compound; symmetry; system; functional; remark; surface energy [J/m²]
CoNiSi; Pnma; (001) surface, 3.5 Å film; HISS; doubtful: it includes the strain energy of another functional's geometry; 1.08
NiB4; R-3m; (11-20) surface, 8.7 Å film; HSE12s; doubtful: it includes the strain energy of another functional's geometry; 2.66
BaSrO₂; P6̄m2, no. 187; (112̄0)-oriented surface, 7.3 Å slab; rigid-ion Morse (force field); -; 0.96
Ir₈Cu; I4/mmm, no. 139; (110)-oriented surface, 11.4 Å slab; PET-OMat-S (machine-learned potential); -; 2.79
Ca₄YSe₅; I4/mmm, no. 139; (110)-oriented surface, 11.6 Å slab; DFT (r2SCAN); -; 0.47
Co₃Pt₄Cu; P4/mmm, no. 123; (110)-oriented surface, 9.5 Å slab; hybrid DFT (HSE06); doubtful: it includes the strain energy of another functional's geometry; 1.69
CsICl₆; R3̄m, no. 166; (112̄0)-oriented surface, 20.0 Å slab; DFT (r2SCAN); -; 0.04
VPd₂Cu; P4/mmm, no. 123; (110)-oriented surface, 9.6 Å slab; hybrid DFT (HSE06); doubtful: it includes the strain energy of another functional's geometry; 1.68
Mo2Pd3; I4/mmm; (001) surface, 9.9 Å film; DFT (PBEsol); -; 1.69
Zr₄CN₃; P3̄m1, no. 164; (112̄0)-oriented surface, 8.0 Å slab; hybrid DFT (HSE06); doubtful: it includes the strain energy of another functional's geometry; 2.77
L12 FePd₃; -; (311)-oriented surface, 4.6 Å slab; hybrid DFT (HSE06); doubtful: it includes the strain energy of another functional's geometry; 1.59
SrMgLaIn; F4̄3m, no. 216; (110)-oriented surface, 14.0 Å slab; PET-OMAD-S (machine-learned potential); -; 0.55
CuTa₂O₆; P1̄, no. 2; (001)-oriented surface, 17.8 Å slab; r2SCAN+D3(BJ)-ATM; not the ground state; 1.54
HfIn₂; I4₁/amd, no. 141; (001)-oriented surface, 6.7 Å slab; DFT (r2SCAN); -; 1.25
YRuSn3; I4mm; (100) surface, 9.3 Å film; SevenNet-l3i5 (machine-learned potential); doubtful: the cells may differ in a second way, such as a distortion that only some of them made, so their differences needn't come from the stated change; 0.43
LaCoBC; P4/nmm, no. 129; (001)-oriented surface, 7.7 Å slab; PET-OMat-S (machine-learned potential); -; 0.70
Y2AgSe; Cmcm; (110) surface, 11.7 Å film; optB86b-vdW; doubtful: it includes the strain energy of another functional's geometry; 1.30
Ga2AlAsTe3; Cm; (010) surface, 8.2 Å film; MS0; doubtful: it includes the strain energy of another functional's geometry; 0.34
La₂Pd₆B; R3̄m, no. 166; (0001)-oriented surface, 20.5 Å slab; DFT (r2SCAN); -; 0.94
Cs2RbScF6; Fm-3m; (110) surface, 6.6 Å film; DFT (LDA); doubtful: it includes the strain energy of another functional's geometry; 0.32
TlCl; Fm-3m; (001) surface, 12.7 Å film; LAK; doubtful: it includes the strain energy of another functional's geometry; 0.12
VCu₂; P6/mmm, no. 191; (101̄0)-oriented surface, 10.7 Å slab; rev-vdW-DF2; doubtful: it includes the strain energy of another functional's geometry; 2.54
KGeNO; Pca2₁, no. 29; (100)-oriented surface, 11.5 Å slab; GAM; doubtful: it includes the strain energy of another functional's geometry; 0.73
BaCaSb; P4/nmm, no. 129; (001)-oriented surface, 17.6 Å slab; vdW-DF2; -; 0.24